Computed values

Calculations on potassium lanthanum tetrafluoride (KLaF₄) [Pnma] with r²SCAN yield a bulk modulus of 60 GPa.

With r²SCAN, we obtain for Pd₆Hg₂B [Fm3̄m] a bulk modulus of 155 GPa.

Calculations on LiCuCdSiSe₄ [I4̄] with r2SCAN+rVV10 yield a bulk modulus of 52 GPa.

With r²SCAN, we obtain for Zn₂Mn₂GaRhO₈ [P4₃2₁2] a bulk modulus of 183 GPa.

Calculations on Nb₂S [Cmcm] with r2SCAN+D4 yield a bulk modulus of 186 GPa.

Calculations on ZnPtV₂O₈ [Pnnm] with r2SCAN+U yield a bulk modulus of 92 GPa.

Calculations on ThNi₃ [P6₃/mmc] with r²SCAN yield a bulk modulus of 130 GPa.

Calculations on RhZn6GaSb8 [P1] with r2SCAN+rVV10 yield a bulk modulus of 58 GPa.

With r²SCAN, we obtain for TbNiSn [Pnma] a bulk modulus of 96 GPa.

Calculations on Cs2NaTaTe4 [C2/c] with r2SCAN+rVV10 yield a bulk modulus of 11 GPa.

Calculations on Ba₃Ga₂WO₉ [P3̄m1] with r²SCAN yield a bulk modulus of 149 GPa.

Calculations on Sr₂LaAl₂O₇ [I4/mmm] with r²SCAN yield a bulk modulus of 155 GPa.